First-principles data

DFT-PBEsol gives BaCaHf<sub>2</sub>O<sub>6</sub> [Pmm2] (under 6 GPa) a longest distance from Ba to its first shell of neighbours of 2.987 Å and a change in volume of -3.360 %.
DFT-PBE gives BaPbZr2O6 [Pmm2] (+3% biaxial strain in the (010) plane) a longest distance from Ba to its first shell of neighbours of 3.244 Å and a strain normal to the (010) plane of -1.817 %.
DFT-PBE predicts that Ba<sub>3</sub>HfO<sub>9</sub>Ti<sub>2</sub> [Pmm2] has a longest distance from Ba to its first shell of neighbours of 3.029 Å.
DFT-PBE predicts that BaO<sub>6</sub>SrZr<sub>2</sub> [Imm2] (+1.2% [001] uniaxial strain) has a longest distance from Ba to its first shell of neighbours of 3.302 Å and a mean transverse strain of -0.322 %.